zinc blende ZnS, S_Zn, charge +2, Cs symmetry by r2SCAN (remark: the structure may be metastable in r2SCAN; the ground state's spin is unsure; the defect has a further local mode, which wasn't calculated) => length of the defect's shortest sulfur–sulfur bond in a supercell of 64 sites with one k-point 1.983 Å, net spin magnetic moment 0 Bohr magnetons